* La2Mo2O7 (I41/a): r²SCAN+U electron eff. mass (ab plane) 1.6 m0, electron effective mass me* along the c direction 2.8 m0
* Hf3Al3C5 (P63/mmc): r²SCAN small-sphere absorption in water over the 400–700 nm range 12 μm²/μm³, small-sphere absorption in water over the 700–1350 nm range 8.8 μm²/μm³
* ZnInAlTeSe3 (P1): r²SCAN+rVV10 number of 3d electrons per zinc atom in filled states 10, mean energy of the filled zinc 3d states measured from the valence band edge -6.69 eV, number of 5s electrons per indium atom in filled states 1.1, mean energy of the filled indium 5s states measured from the valence band edge -6.05 eV, number of 5p electrons per indium atom in filled states 1.6, number of 3p electrons per aluminum atom in filled states 1.7
* Mg5Ag2Ga5 (C2/m): r²SCAN density of electronic states at εF 0.30 per eV per atom
* Ca2AlF7 (Pnma): r²SCAN Al-site Vzz -0.51 ×10²¹ V/m², EFG asymmetry parameter η at the Al site 0.94, magnitude of the Al quadrupole coupling constant 1.81 MHz, highest Al NQR frequency 0.483 MHz
* Cu2AgGa8 (C2/m): r²SCAN width of the photon-energy range with hyperbolic dispersion 0.00 eV, interband ε2 averaged over 800–2500 nm 85
* AgAlGeO4 (I-4): r²SCAN m* of holes parallel to the (001) plane 3.3 m0, m*h,∥c 17 m0
* K3SrNi2F9 (P-3m1): r²SCAN+U ΔEf -2.98 eV/atom